Simulation summary

Q: What does hybrid DFT (HSE06) give for Sn on C's site in C (Fd-3m) (neutral) (remark: from a small supercell, whose images affect the defect strongly)?
A: The radial distance R of the 4 nearest C atoms from Sn is 1.86 Å and the stretching force constant between tin and each of its 4 nearest carbon atoms is 34.8 eV/Å².

Q: What does hybrid DFT (HSE06) give for Sn on Si's site in 4H-SiC (P63mc) (4H polytype, hexagonal (h) Si site, neutral) (remark: from a small supercell, whose images affect the defect strongly)?
A: The radial distance R of the 3 nearest C atoms from Sn is 2.07 Å, the stretching force constant between tin and each of its 3 nearest carbon atoms is 13.5 eV/Å², the 4th shortest Sn–C interatomic distance is 2.08 Å and the k_stretch(Sn–C) for the 4th nearest C is 12.5 eV/Å².